Simulation summary

Crystal, System, Functional, Remark, Result
the reaction cyclo[CH2CH2CH2CH2CH2]* → cyclo[CH2CH2CH2CH2CH]* + H* on Si-terminated C49-TiSi2(021) (axes a < c < b), -, RPBE//rev-vdW-DF2, "the reactant is unbound in this method, so this means little", activation energy from the adsorbed reactant 1.65 eV
H transfer from H2O2* to Me-amd* to form HMe-amd* and OOH* on Ni(111), "HMe-amd: N,N'-dimethylacetamidine, Me-amd: N,N'-dimethylacetamidinate", optB88-vdW//rev-vdW-DF2, the same calculation in rev-vdW-DF2 missed its lab check; a reactant or product has no intact minimum, activation barrier from reactants adsorbed at infinite separation 0.03 eV